compound & space group & system & method & remark & m$_{e}$* [mₑ] \\
\hline
Sn$_{2}$SiS$_{4}$ & Cm & - & GGA-PBEsol & doubtful: it relaxed to a cell whose proportions differ from the given one's by over 8% & 0.54 \\
Rb2TeSeS4 & P1 & - & LDA & doubtful & 0.88 \\
RaPo & Fm-3m & - & GGA-PBEsol & - & 0.12 \\
Be$_{2}$Si$_{2}$AsP$_{3}$ & C2 & - & GGA-PBEsol & - & 0.32 \\
MgSnSi$_{2}$O$_{6}$ & R3 & two-dimensional (2D) nanosheet, layer count 1 & r2SCAN-L & - & 1.04 \\
Na$_{3}$LiH$_{4}$Se$_{4}$ & P2 & - & GGA-PBEsol & - & 0.35 \\
AgGaP$_{2}$Se$_{6}$ & C2 & - & r2SCAN+D3(BJ) & - & 0.23 \\
Rb$_{2}$Tl$_{4}$TaNbSe$_{8}$ & P-42m & - & r²SCAN & - & 1.36 \\